DFT results

[r2SCAN meta-GGA] YS2 in C2/m: αe = 1.01, e⁻ polaron binding energy = 39 meV, electron polaron effective mass = 0.55 m₀, valence-band Fröhlich constant = 1.50, binding energy E_pol of a hole polaron = 59 meV, hole effective mass including the polaron correction = 1.4 m₀
[r2SCAN with spin–orbit coupling] monoclinic ZnBeS2 in Cm, #8, holes: maximum power factor per unit relaxation time (PF/τ) at 300 K = 11 ×10¹⁰ W/(m K² s), maximum power factor per unit relaxation time (PF/τ) at 600 K = 34 ×10¹⁰ W/(m K² s), maximum power factor per unit relaxation time (PF/τ) at 900 K = 59 ×10¹⁰ W/(m K² s)
[r2SCAN+U] Ba2VO4 in P21/c (remark: without LO-TO splitting): highest Γ-point phonon frequency = 764 cm^-1
[r2SCAN meta-GGA] tetragonal zinc silicate (Zn2SiO4) in I-42m, #121, at 300 K: frequency at which the normalised accumulated lattice thermal conductivity for 100 nm crystallites reaches 50% = 84 cm^-1, frequency at which the normalised accumulated lattice thermal conductivity for 100 nm crystallites reaches 90% = 151 cm^-1
[PBEsol on HSE06 bands with spin–orbit coupling] chalcopyrite copper gallium sulfide in I-42d, #122, holes: drift mobility at 300 K = 97 cm²/Vs, weighted mobility (T = 300 K) = 78 cm²/Vs, diffusivity D (T = 300 K) = 2.5 cm²/s, momentum scattering time (300 K) = 49 fs, acoustic-mode share of the electrical resistance to the nearest 5 per cent = 5, conductivity effective mass m*c at T = 300 K = 0.89 m₀
[r2SCAN+rVV10] orthorhombic BaGdCuSe3 in Cmcm, #63: Ba-projected mean phonon frequency = 84 cm^-1, Gd-projected mean phonon frequency = 107 cm^-1, Cu-projected mean phonon frequency = 112 cm^-1, Se-projected mean phonon frequency = 141 cm^-1
[HSE06 with spin–orbit coupling] orthorhombic HfZr2N4 in Cmcm, #63, conduction electrons: Seebeck coefficient α for a doping density of 1e+18/cm³ at 900 K = -264 μV/K, Seebeck coefficient α for a doping density of 1e+19/cm³ at 900 K = -384 μV/K, Seebeck coefficient α for a doping density of 1e+20/cm³ at 900 K = -208 μV/K, Seebeck coefficient α for a doping density of 1e+21/cm³ at 900 K = -64 μV/K
[r2SCAN meta-GGA] elpasolite Rb2NaAlF6: pressure shift rate of the highest-frequency vibrational mode = 8.1 cm-1/GPa, Grüneisen parameter of the highest-frequency mode = 0.72, min. Grüneisen γ (modes ≥ 50 cm-1) = 0.51, bulk modulus = 50 GPa